Compound & Symmetry & System & Method & Remark & E$_{surf}$ [J/m^2] \\
\hline
Sc$_{2}$RuAl$_{3}$ (10-10) & P6$_{3}$/mmc, #194 & - & r2SCAN & - & 1.49 \\
ScInSe$_{3}$ (10-17) & R3m, #160 & - & r2SCAN+rVV10 & - & 0.59 \\
Ca$_{2}$Pt$_{7}$GaP$_{3}$ (116) & I-4m2, #119 & - & r2SCAN & - & 1.00 \\
LiCu$_{15}$Zn$_{8}$Ge$_{8}$S$_{32}$ (110) & P-4, #81 & - & r2SCAN & may be polar & 0.61 \\
Fe3Al2Ge & P-3m1 & (10-10) surface & r2SCAN & - & 1.70 \\
Sr$_{3}$Ga$_{2}$O$_{6}$ (0001) & R3c, #161 & - & r2SCAN & - & 1.00 \\
ZrCoGe & Pnma & (112) surface & r2SCAN & - & 1.98 \\
MgB4 & Pnma & (001) surface & r2SCAN+rVV10 & - & 2.66 \\
Ir2BeAl & Fm-3m & (100) surface & r2SCAN & - & 2.86 \\
AgCdInSe$_{3}$ (100) & Cm, #8 & - & r2SCAN+rVV10 & may be polar & 0.52 \\
perovskite DyRhO$_{3}$ (001) & - & - & r2SCAN & - & 1.91 \\
Ta$_{2}$NbB$_{2}$ (210) & P4/mbm, #127 & - & r2SCAN & - & 3.45 \\